Calculated properties

At the r²SCAN on HSE06 geometries level, the vacancy–Ti complex (VO–TiMg) in rock-salt MgO (charge +1, spin 1/2, about C2v symmetry, nucleus: Mg with 5 O at 2.06 to 2.14 Å, 3.0 Å from the atom with the most spin, mean of 2 alike) (remark: the isotropic part lacks core polarization) shows an isotropic HFCC of magnesium-25 of 2.06 MHz and an axial component b of the ²⁵Mg hyperfine tensor (A∥ = A_iso + 2b) of -0.21 MHz.

According to HSE06 hybrid DFT, the Mg–Cl complex (MgSi–ClC) in 4H-SiC (space group P63mc) (4H polytype, charge 0, spin 1/2, on the hexagonal site of C and the quasi-cubic site of Si, about C1 symmetry, nucleus: Mg with 3 C at 2.02 to 2.03 Å and 1 Cl at 2.32 Å, part of the defect, 3.87 Å from the atom with the most spin) (remark: the isotropic part lacks core polarization) has an isotropic HFCC of magnesium-25 of 0.05 MHz and an axial component b of the ²⁵Mg hyperfine tensor (A∥ = A_iso + 2b) of -0.06 MHz.